Simulation summary

[WC] Au2In [P6_3/mmc, No. 194]: near-Fermi-level density of states (DOS, window half-width ≈ 0.2 eV) = 0.270 states/eV per atom
[DFT-PBEsol] Sr4Ni3P [Pmm2, No. 25]: near-Fermi-level density of states (DOS, window half-width ≈ 0.2 eV) = 0.562 states/eV per atom, Hill shear modulus = 20.61 GPa, Hill-averaged Young's modulus = 52.19 GPa, ν_VRH = 0.266, vL (polycrystal) = 3.718 km/s, polycrystalline shear wave velocity = 2.100 km/s
[DFT-PBEsol] Mo3Au5 [Cmmm, No. 65], at 6 gigapascals: near-Fermi-level density of states (DOS, window half-width ≈ 0.2 eV) = 1.152 states/eV per atom
[r2SCAN+D3(BJ)] ScYAsSb [R3m, No. 160]: near-Fermi-level density of states (DOS, window half-width ≈ 0.2 eV) = 0.134 states/eV per atom
[HSE12s] Hf2Nb2WC5 [R3m], +1.6% biaxial strain in the (0001) plane: near-Fermi-level density of states (DOS, window half-width ≈ 0.2 eV) = 0.206 states/eV per atom, energy difference ΔE with respect to the unstrained lattice = 11.78 meV/atom, mean in-plane stress σ∥ (positive = tensile) = 10.20 GPa
[DFT-r2SCAN] CaPb2 [R-3m, No. 166]: near-Fermi-level density of states (DOS, window half-width ≈ 0.2 eV) = 0.169 states/eV per atom, ⟨vF⟩ = 4.659 10⁵ m/s
[TPSS] CoPdSi [P4/nmm, No. 129]: near-Fermi-level density of states (DOS, window half-width ≈ 0.2 eV) = 0.724 states/eV per atom
[DFT-r2SCAN] Hf3Zr3Ta2N2 [Fmmm, No. 69], at the lattice parameters of Zr3Ti3Ta2N2: near-Fermi-level density of states (DOS, window half-width ≈ 0.2 eV) = 0.573 states/eV per atom
[DFT (LDA)] IrNiSi4 [R-3m, No. 166], uniaxial ε_[0001] = +1.6%, ε⊥ = 0: near-Fermi-level density of states (DOS, window half-width ≈ 0.2 eV) = 0.230 states/eV per atom, energy difference ΔE with respect to the unstrained lattice = 3.159 meV/atom, applied uniaxial stress (σ > 0 for tension) = 4.200 GPa
[DFT (LDA)] Fe2P-type Pd2Ge: near-Fermi-level density of states (DOS, window half-width ≈ 0.2 eV) = 0.232 states/eV per atom
[DFT-PBEsol] Nb8Os [I4/mmm, No. 139]: near-Fermi-level density of states (DOS, window half-width ≈ 0.2 eV) = 0.947 states/eV per atom
[DFT-r2SCAN] hexagonal WN [P-6m2, No. 187]: near-Fermi-level density of states (DOS, window half-width ≈ 0.2 eV) = 0.506 states/eV per atom, ⟨vF⟩ = 7.217 10⁵ m/s, Hill shear modulus = 180.2 GPa, Hill-averaged Young's modulus = 470.0 GPa, structural energy difference relative to the Pnma form = 103.1 meV/atom, ν_VRH = 0.304; vs observed: WN (phase not stated): Young's modulus = 390 GPa (single crystal)
[LAK] Ti2MoN3 [Immm], at 12 GPa: near-Fermi-level density of states (DOS, window half-width ≈ 0.2 eV) = 0.390 states/eV per atom
[r2SCAN+rVV10] TiMo2S2Se4 [P3m1, No. 156], -3% [1-100] uniaxial strain: near-Fermi-level density of states (DOS, window half-width ≈ 0.2 eV) = 0.227 states/eV per atom
[r2SCAN+D4] Ag2S3 [R-3m, No. 166], at 5 gigapascals: near-Fermi-level density of states (DOS, window half-width ≈ 0.2 eV) = 0.406 states/eV per atom
[rMS-RPBEl] Ta3TiC2Ge2 [P3m1]: near-Fermi-level density of states (DOS, window half-width ≈ 0.2 eV) = 0.435 states/eV per atom